Simulation summary

PBEsol+D3(BJ) predicts that Sr2Sb2O2S3 in C2/m (remark: doubtful: it includes the strain energy of another functional's geometry) has a formation energy from the elements of -1.7 eV atom⁻¹. HSE predicts that Zn5Se4Te in I-4m2 (+1% biaxial strain in the (100) plane) has a calculated min. direct gap of 1.863 eV, an E(ε) − E(0) of 1.699 meV atom⁻¹ and a mean biaxial stress (tension positive) of 1.112 GPa.